[r²SCAN] Ba2(O2)F2 (C2/m): m_e* along b = 0.68 mₑ, electron m* at 9° relative to [10−1] = 1.2 mₑ, electron m* at 9° relative to [101] = 9.5 mₑ
[r2SCAN+U] Zn2Cr3O8 (P63mc): m_e* in the ab plane = 3.4 mₑ, c-axis electron effective mass = 17 mₑ
[r2SCAN+rVV10] InSbF4 (P21/c): m_e* along b = 0.84 mₑ, electron effective mass at 7° from the a axis = 0.91 mₑ, electron effective mass at 7° from c* = 1.7 mₑ
[r2SCAN+rVV10] KAgPu2Cl8 (P2/m): m_e* along b = 32 mₑ